Calculated properties

Calculations on low-density amorphous InGaZnO4 (4.75 g/cm³) with one O atom replaced by F (fluorine incorporated as fluoride, binding gallium at 1.92 Å and two indium atoms at 2.21 and 2.45 Å, defect charge +1) with r2SCAN meta-GGA (remark: a learned potential made the glass) yield a highest harmonic wavenumber of the defect's atoms, with the host held of 434 cm-1 and a Bader charge of that F of -0.79 e.
With B3LYP-D4/C-PCM, we obtain for F⁻-induced Si–O bond scission in Si(CH3)2F–OSiH3 (low-k SiCOH cluster model) in aqueous solution (3 extra explicit H2O, [etchant] = 1 M, associative pathway) (remark: this method missed its lab check) a Gibbs energy rise at 25 °C (between the two points that set ωB97M-V's barrier) of 85.5 kJ/mol.
Calculations on a surface Ti atom (bonded to 5 N, and to Cl of the adsorbate; 0.1 Å above the adsorbate-free surface's top heavy atom; one of 2 alike) beside reacted Cl2 (split into 2 × Cl (on Ti)) on clean TiN(100) (at a coverage of 0.86/nm²) with r2SCAN ΔSCF on r2SCAN+rVV10 geometries (remark: its lab check passed, but had no case like this; its calibration, in a metal, may not carry over; other products may be lower) yield a core-level Ti 2p3/2 binding energy (from the Fermi level, calibrated to one measured line) of 455.35 eV.
With BEEF-vdW on rev-vdW-DF2 geometries, we obtain for an ordered monolayer of the alcohol C8H18O (R-OH → RO* + H*, R = octyl, H* on a surface anion) on pristine anatase TiO2(101) (3.45 molecules/nm², 2 per cell) (remark: not checked against measurements; protons moved, so the layer isn't quite the equation's product) a reaction energy per molecule (from the uncoated surface and the gas, negative if favourable) of -1.14 eV.
With transition-state theory on rev-vdW-DF2//r2SCAN+rVV10, we obtain for bis(diethylamino)silane adsorbed on a full inhibitor layer of aniline (bound by aniline → C6H6N* + ½ H2; 2.0 per nm²) on W(110) (clean surface) (1.48 nm² surface unit cell, gas-phase pressure of 10 Pa) (remark: not checked against measurements; with estimated vibrations) a log10 of the equilibrium fractional coverage by the intact molecule, ignoring reactions (250 °C) of 0.0.
With CCSD(T)//ωB97X-D3(BJ), we obtain for the gas-phase dissociative ionization e⁻ + GeMe2Et → GeMeEt + CH3⁺ + 2 e⁻ (remark: not checked against measurements) a thermochemical threshold energy at 0 K of 11.87 eV.
Calculations on bis(ethylcyclopentadienyl)ruthenium adsorbed on Cu(111) (clean surface) (0.88 nm² supercell) with RPBE//r2SCAN+rVV10 (remark: not checked against measurements) yield a molecular adsorption energy (negative if bound) of 0.53 eV.
Calculations on the reaction CH2CH* + O* → CH2C* + OH* on the Rh(211) surface with optB88-vdW//rev-vdW-DF2 (remark: the same calculation in rev-vdW-DF2 missed its lab check) yield an activation barrier from the separately adsorbed reactants of 0.95 eV.
Calculations on a threefold-coordinated N with a dangling bond (bonded to two Si and one Ga) near Si3N4/GaN interfaces on polar GaN faces (amorphous Si3N4 on GaN(0001) (Ga face), interface no. 1, 1.4 Å from the interface into the Si3N4) with HSE06 hybrid DFT (remark: one site in one model; shallow levels aren't counted) yield a stable charge with the Fermi level at the VBM of GaN of 0.00 e and a stable charge with the Fermi level at the CBM of GaN of -1 e.
Calculations on aqueous-phase oxidation by peroxyacetic acid of the Si-Si bond in silicon modeled as a SiH2(OH)-SiH2OH cluster (3 additional explicit water molecules, 1 M etchant, stepwise oxidation) with PBE0-D3(BJ)/SMD//B3LYP-D4 (remark: this method missed its lab check) yield a Gibbs energy of the reactant complex relative to the separated reactants (25 °C) of 13.9 kJ/mol, a Gibbs energy of the first transition state relative to the separated reactants (Si-O forms and 2 H transfers, 25 °C) of 56.3 kJ/mol, a Gibbs energy of the intermediate relative to the separated reactants (adduct, 25 °C) of 54.5 kJ/mol, a Gibbs energy of the second transition state relative to the separated reactants (Si-O forms, Si-Si breaks and O-O breaks, 25 °C) of 60.7 kJ/mol and a Gibbs energy of the product complex relative to the separated reactants (25 °C) of -542.9 kJ/mol.
Calculations on gaseous Ag(PMe3) (name: (trimethylphosphine)silver) with ωB97X-D3(BJ) yield a Hirshfeld charge on the Ag atom of -0.21 e, a Hirshfeld charge on the trimethylphosphine ligand of 0.22 e, a Hirshfeld spin population on the Ag atom of 0.88 and a Hirshfeld spin population on the trimethylphosphine ligand of 0.12.
With CCSD(T)//PBE0-D3(BJ), we obtain for the gas-phase reaction Al(N(CH3)2)Cl2 → Al(CH3NCH2)Cl2 + H (remark: not checked against measurements) a reaction enthalpy at 298 K of 387.0 kJ/mol.